First-principles data

- Sc4InGaS2 (P-3m1), 2 + 2 superlattice: HSE06 calculated band-gap energy 0.00 eV
- cubic dititanium carbide: r2SCAN heat of formation -0.79 eV atom⁻¹
- Y2SeSF2 (P2/m, #10), 1 + 1 superlattice: PET-MAD-S 1.6 (machine-learned potential) bulk modulus B0 68 GPa
- CaLaCu2Si2Ge2 (Cm, #8), 2 + 2 superlattice: PET-OMat-S (machine-learned potential) heat of formation -0.51 eV atom⁻¹
- Sc2AuCd (P4/mmm): HSE06 V/N 20.7 A^3/atom
- LiTlBr2Cl2 (P21/m, #11), 2 + 2 superlattice: rev-vdW-DF2 directionally averaged hole effective mass (harmonic mean) 1.023 m_0, arithmetic mean of the Voigt and Reuss shear moduli 8.87 GPa, modulus of elasticity (Hill average) 22.77 GPa, polycrystalline Poisson's ratio ν (Hill average) 0.283
- Cs2MoI3Br3 (P3m1, #156), 1 + 1 superlattice: PBEsol heat of formation -1.15 eV atom⁻¹
- CuAuS2F2 (P2/m, #10), 1 + 1 superlattice: r2SCAN+D3(BJ) ρ 5.918 g/cc, avg. NN distance rNN 1.982 Å, cell parameter along the b axis 5.169 Å, lattice parameter c 7.597 Å, β (conventional cell) 94.44 deg, mean Cu–neighbor distance (3 nearest neighbors) 2.021 Å
- Ru2SiGe (P-3m1), 3 + 3 superlattice: r2SCAN ρ 9.647 g/cc, avg. NN distance rNN 2.514 Å, cell length a 4.187 Å, lattice parameter c 10.30 Å, mean Si–neighbor distance (8 nearest neighbors) 2.543 Å, mean Ge–neighbor distance (8 nearest neighbors) 2.593 Å
- Cs2AuCuTeSe (Cm, #8), 1 + 1 superlattice: r2SCAN directionally averaged hole effective mass (harmonic mean) 0.480 m_0
- AlGaS2Te (Imm2), 1 + 1 superlattice: r2SCAN (remark: doubtful: two programs disagree under PBEsol) V/N 25.8 A^3/atom
- GaTeSiAs, sheet: rev-vdW-DF2 heat of formation -0.05 eV atom⁻¹